When the oxygen-beryllium pair (O_C–Be_C) in C (Fd-3m) (charge -2, atom: Be with 1 O at 1.59 Å and 3 C at 1.64 to 1.65 Å, part of the defect) is calculated with r2SCAN ΔSCF (remark: such values missed their lab check, which had only other elements; one k-point can split like atoms by about 0.3 eV; functionals differ on Be's initial-state shifts), the initial-state part of the Be 1s shift (relative to Be on C's site at charge -2) is 1.48 eV and the final-state (screening) part of the Be 1s shift (relative to Be on C's site at charge -2) is 0.23 eV.